Computed values

Crystal, Space group, System, Functional, Remark, Result
trigonal RhLiNa₂H₆, P-3m1, -, PBEsol, without LO-TO splitting, highest phonon wavenumber at q = 0 (without LO–TO splitting) 1868 cm⁻¹
triclinic C₄H₈N₁₀O₈, P-1, -, r²SCAN+D3(BJ), -, calculated E_gap 2.84 eV
orthorhombic PbSi₅, Fmm2, uniaxial strain ∥ [100]: -3%, TPSS, -, electronic density of states near the Fermi level (within about 0.4 eV) 0.159 states/eV per atom
MnCoC2, Pm, -, PBEsol+SOC, -, electronic density of states near the Fermi level (within about 0.2 eV) 0.650 states/eV per atom; highest spin moment of any atom 2.248 Bohr magnetons; maximum absolute local orbital moment 0.005 Bohr magnetons